Calculated properties

CoI2 (cobalt diiodide) (space group P-4m2) / r²SCAN+rVV10 / highest magnetic moment on any atom: 2.39 Bohr magnetons / magnetization: 0.00 T / magnetic energy difference ΔE = E_other − EFM (lowest-energy other order): -69 meV per magnetic atom
CoMn2O4 (space group Cm) / r²SCAN+rVV10 / highest magnetic moment on any atom: 3.78 Bohr magnetons / magnetization: 0.48 T [measured: CoMn2O4 (spinel): saturation moment per atom = 0.014 μB (4 K)]